H-covered Ge(110), reaction Si(SiH3)4(g) + H* → Si(SiH3)3* + SiH4(g) (exchange with a surface group; the two bonds swap partners) at a surface Ge atom, 1.36 nm² cell by r2SCAN+rVV10 => Si–Ge distance for the bond formed in the reaction, in the product 2.43 Å